Computed values

formula  space group  system  theory  remark  result
Zn4Cd3Se7  R3m  +2% (0001) biaxial strain, out-of-plane dimension fixed  MACE-MPA-0+D3(BJ) (machine-learned potential)  -  energy relative to the unstrained structure 7.368 meV/atom; mean in-plane stress σ_∥ (positive = tensile) 2.228 GPa
BaV2PdO8  P-3  -1% biaxial strain in the (11-20) plane  SevenNet-l3i5 (machine-learned potential)  -  energy relative to the unstrained structure 0.745 meV/atom; mean in-plane stress σ_∥ (positive = tensile) -0.787 GPa
Si7C  Pmm2  under uniaxial strain of +1.2% in the [010] direction  HSE  doubtful: the run may have ended in a false, metastable or unconverged electronic or spin state  energy relative to the unstrained structure 2.167 meV/atom; uniaxial stress σ (positive in tension) 2.322 GPa
orthorhombic AgCNS  Pnnm  (001) plane strained biaxially by -1%  GGA-PBEsol  -  energy relative to the unstrained structure 0.332 meV/atom; mean in-plane stress σ_∥ (positive = tensile) -0.280 GPa
α-B  R-3m  +0.75% uniaxial strain along [11-20]  MACE-MPA-0 (machine-learned potential)  -  energy relative to the unstrained structure 0.318 meV/atom; uniaxial stress σ (positive in tension) 1.877 GPa
Pt8Ta  I4/mmm  under uniaxial strain of +1.6% in the [100] direction  EAM (force field)  -  energy relative to the unstrained structure 1.497 meV/atom; uniaxial stress σ (positive in tension) 1.856 GPa
SiP  P-3m1  +1% biaxial strain in the (0001) plane  rev-vdW-DF2  -  energy relative to the unstrained structure 2.315 meV/atom; mean in-plane stress σ_∥ (positive = tensile) 1.802 GPa
Al3In2P4Sb  R3m  (11-20) plane strained biaxially by +1%  LDA  -  energy relative to the unstrained structure 2.135 meV/atom; mean in-plane stress σ_∥ (positive = tensile) 1.425 GPa
Al2CuAuSe4  I-4  applied [100]–[001] shear of +1.12%  SevenNet-0 (machine-learned potential)  -  energy relative to the unstrained structure 0.199 meV/atom; shear stress τ 0.246 GPa
VBiO5  C2/c  -0.75% biaxial strain in the (001) plane  LDA  -  energy relative to the unstrained structure 0.388 meV/atom; mean in-plane stress σ_∥ (positive = tensile) -0.527 GPa
GaInCu2Se2Te2  C2  (001) plane strained biaxially by -1.5%  GGA-PBEsol  -  energy relative to the unstrained structure 3.769 meV/atom; mean in-plane stress σ_∥ (positive = tensile) -1.599 GPa
Tl2RbKO2  Cm  (010) plane strained biaxially by -1.6%  GGA-PBEsol  -  energy relative to the unstrained structure 1.903 meV/atom; mean in-plane stress σ_∥ (positive = tensile) -0.809 GPa